Simulation summary

We ran PBE on tetragonal Ta2Nb2CuAgAl10 (I4/mmm, No. 139) ((001)-plane biaxial strain: +1%) and found that its volume is 16 Å³/atom.